Calculated properties

GGA-PBEsol predicts that tetragonal Li5PS in P4/mmm, No. 123 has a ΔEf of -0.95 eV atom⁻¹.

AM05 predicts that Ti3Ga in Pm-3n has a ΔEf of -0.36 eV atom⁻¹.

r²SCAN gives rhombohedral SnSrSc2O6 in R3, No. 146 a ΔEf of -3.09 eV atom⁻¹.

TPSS predicts that monoclinic AlSrSiN3 in P2_1, No. 4 (remark: doubtful: it includes the strain energy of another functional's geometry) has a ΔEf of -1.33 eV atom⁻¹.